Simulation summary

Calculations on orthorhombic Co3NiSi8 (Cmmm) with PBE yield a longest Co bond length in the first coordination shell of 2.329 Å.